DFT results

formula & case & functional & remark & result \\
\hline
the reaction IrF6* → IrF5* + F* on Ir(211) precovered with 7.3 NH per nm² & 1.09 nm² cell & harmonic transition-state theory on r2SCAN+rVV10//rev-vdW-DF2 & the same calculation in rev-vdW-DF2 missed its lab check on clean surfaces' barriers; includes a transfer of charge that depends on the cell, and is probably overstated; the layer rearranges into a higher form than its reference, and a lower one may exist; may be too fast, as any rise to the separated fragments isn't counted & log10 of the forward rate constant in s⁻¹ at 200 °C 7.6; log10 of the forward rate constant in s⁻¹ at 300 °C 8.4; log10 of the forward rate constant in s⁻¹ at 400 °C 8.9 \\
step MoCl$_5$* + Zn* → MoCl$_4$* + ZnCl* on Mo(110) with a preadsorbed Zn coverage of 14.3 nm⁻² & cell cross-section 1.12 nm^2 & harmonic transition-state theory on RPBE//rev-vdW-DF2 & close to its periodic image, so may depend on the cell's size; the path may rise further; only an estimate, as no saddle converged; may be too fast, as any rise to the separated fragments isn't counted & log10 of the forward rate constant in s⁻¹ at 200 °C, per site at unit coverages 7.3; log10 of the forward rate constant in s⁻¹ at 300 °C, per site at unit coverages 8.1; log10 of the forward rate constant in s⁻¹ at 400 °C, per site at unit coverages 8.6 \\